With LAK, we obtain for Si3CSn2 [P3m1] a D(E) averaged from about 0.4 eV below to about 0.4 eV above E<sub>F</sub> of 0.101 states/eV per atom. Calculations on a neutral molybdenum vacancy defect (VMo) in Mo1 N2 Ta1 [No. 187] (calculated in a cell of 36 atoms) with PBEsol yield an average nearest-neighbor outward relaxation at the defect site of 0.054 angstrom and a largest displacement of a host atom of 0.124 angstrom. With PBEsol, we obtain for a neutral silicon vacancy defect (VSi) in Mn1 Ni2 Si1 [No. 225] (vs. pure elements, 32 atoms/cell) a formation enthalpy of 3.04 eV. With PBE, we obtain for the (010) surface of InGa2N3 [Cm] (10.0 Å film) a mean NN distance of 1.965 angstrom, a slab thickness between the outermost nuclei of 8.416 angstrom and a minimum nearest-neighbour distance of 1.866 angstrom.